First-principles data

We ran DFT (r2SCAN) on an O atom (bonded to 2 Ga and 1 Zn; 2.60 Å from the defect) at an O vacancy holding two H (charge 0; as two H on metals; the missing O was bonded to 1 In, 1 Ga and 2 Zn; nearest metals Zn at 1.7 Å, Ga at 1.9 Å, Zn at 2.3 Å, In at 2.4 Å and Zn at 3.5 Å) in amorphous In-Ga-Zn oxide (In:Ga:Zn = 1:3:2) (remark: such values missed their lab check; a learned potential made the glass) and found that its NQCC C_Q for ¹⁷O is 4.95 MHz and its η_Q is 0.59.
We ran DD-PBE0 on HSE06 geometries on Si on Zn's site next to a vacancy of Zn in wurtzite ZnO in P63mc (charge +2, spin 1, about Cs symmetry, nucleus: Zn with 4 O at 1.94 to 2.00 Å, 2.0 Å from the atom with the most spin, mean of 2 alike, the lower in isotropic coupling's size of 2 such) and found that its zinc-67 nuclear quadrupole coupling constant (NQCC) is 15.9 MHz and its site spin magnetisation (Voronoi-cell integration) is 0.007 electrons.
We ran rev-vdW-DF2//r2SCAN+rVV10 on the reaction triazole → C2H3N3* (with its ring open; triazole = 1,2,4-triazole) on clean Ru(0001) surface (1.01 nm² supercell) (remark: not checked against measurements) and found that its annealed-surface reaction energy, separated reactants to adsorbed products is -3.02 eV.
When solid Cu(C7H10)(tfac) (C7H10 has SMILES C=C(C)C#CCC) (2 formula units per primitive cell of the P-1 molecular crystal) is calculated with rev-vdW-DF2 (remark: this method missed its lab check on differences between like compounds), the ΔZPE of sublimation is -3.6 kJ/mol.
When the etch step Cl2(g) → Cl (on 1 Al) + Cl (on 1 O) (Cl2 breaking its Cl-Cl bond) on bare α-Al2O3(0001) (1.37 nm² cell) is calculated with transition-state theory on HSE06-D3(BJ)//r2SCAN+rVV10 (remark: not checked against measurements), the log10 of the reaction rate per free site (s⁻¹) from the gas at 1 Torr and 25 °C is 4.2, the log10 of the reaction rate per free site (s⁻¹) from the gas at 1 Torr and 250 °C is 3.3, the log10 of the reaction rate per free site (s⁻¹) from the gas at 1 Torr and 600 °C is 3.0, the log10 of the unimolecular rate constant in s⁻¹ at 25 °C, adsorbed state to transition state is 5.7, the log10 of the unimolecular rate constant in s⁻¹ at 250 °C, adsorbed state to transition state is 8.5 and the log10 of the unimolecular rate constant in s⁻¹ at 600 °C, adsorbed state to transition state is 10.1.
When a Ga atom (bonded to 4 O; 3.88 Å from the defect) at an O vacancy (charge +2; the missing O was bonded to 1 Ga and 3 Zn; nearest metals Ga at 2.5 Å, Zn at 2.6 Å, Zn at 2.7 Å, Zn at 2.8 Å and Ga at 3.6 Å) in amorphous gallium-zinc oxide (1:1 Ga:Zn) is calculated with HSE06 on r2SCAN geometries (remark: such values missed their lab check; a learned potential made the glass; includes a lasting rearrangement of the glass), the quadrupole interaction constant C_Q of the ⁷¹Ga nucleus is 19.8 MHz.
We ran PBE0-D3(BJ)//ωB97X-D3(BJ) on the gas-phase dissociative ionization e⁻ + Y(EtCp)3 → Y(EtCp)2⁺ (rearranged) + EtCp + 2 e⁻ (remark: not checked against measurements) and found that its thermodynamic threshold (T = 0 K) is 8.15 eV.
We ran r2SCAN+rVV10 on a full inhibitor layer of butyltrihydroxysilane (bound by Si(nBu)(OH)3 → SiC4H11O3* + ½ H2) on clean Mo(110) surface (1.54 nm² supercell, coverage of 5.2 molecules/nm²) (remark: this method missed its lab check on layers' densities and losses; its electronic state is in doubt) and found that its average reaction energy per molecule is -2.66 eV.
When a C atom (bonded to O and 2 C, and to W of the surface) of intact adsorbed acetylacetone (enol) on bare W(110) (coverage 0.88 per nm²) is calculated with RPBE ΔSCF on r2SCAN+rVV10 geometries (remark: not checked against measurements), the core-level C 1s binding-energy shift (relative to C bonded to O and 2 C in gaseous Hacac, 1.25, 1.43 and 1.50 Å from its heavy neighbours, after adding the adsorbate-free surface's work function) is -1.98 eV.
When a Cl atom (bonded to Al, and to Ru of the surface; one of 2 alike) of intact adsorbed AlMeCl2 on clean RuAl(110) slab (1.00 nm⁻² coverage) is calculated with r2SCAN ΔSCF on r2SCAN+rVV10 geometries (remark: not checked against measurements; at best metastable, as a reacted form is lower), the core-level Cl 2p3/2 binding-energy shift (relative to Cl bonded to Al in gaseous AlMeCl2, after adding the adsorbate-free surface's work function) is -2.40 eV, the initial-state part of the Cl 2p3/2 shift (relative to Cl bonded to Al in gaseous AlMeCl2, after adding the adsorbate-free surface's work function) is 0.45 eV and the final-state (screening) part of the Cl 2p3/2 shift (relative to Cl bonded to Al in gaseous AlMeCl2, after adding the adsorbate-free surface's work function) is -2.85 eV.
When a single Cu adatom at a B-type step on Cu(111) with 50% Bi in the edge row, at every other site is calculated with RPBE (remark: the same calculation in r2SCAN+rVV10 missed its lab check on metal adatoms; the adatom is metastable, as it's lower once it enters or rearranges the surface; the adatom is partly embedded, or the surface buckles under it; the added element's arrangement is assumed), the adatom adsorption energy at the lower step edge, referenced to the isolated atom (negative if bound) is -2.677 eV.
We ran r2SCAN+rVV10//rev-vdW-DF2 on the decomposition of adsorbed Al(CH3CH(CH2)CH3)(Me-amd) to adsorbed Al(Me-amd) and adsorbed CH3CH(CH2)CH3 on the Al/Co-terminated (110) surface of CoAl (Me-amd: N,N'-dimethylacetamidinate) (remark: the same calculation in rev-vdW-DF2 missed its lab check; the slab's lower magnetic state isn't used) and found that its energy barrier for the surface reaction from the adsorbed initial state is 0.16 eV.